Calculated properties

- clean Co(0001), surface Co atom (bonded to 9 Co, and to Si and Br of the adsorbate; 0.2 Å above the adsorbate-free surface's top heavy atom) beside reacted SiBr4 (split into BrSi (on Co) and 3 × Br (on Co)), coverage 1.19 per nm²: r2SCAN on r2SCAN+rVV10 geometries (remark: other products may be lower) atoms-in-molecules (AIM) charge on Co in the ground state 0.12 e, Bader charge of Co with the core hole (hole charge included) 0.00 e, ground-state spin moment on the cobalt atom 1.81 μB, m_spin at the Co site (core hole present) 0.42 μB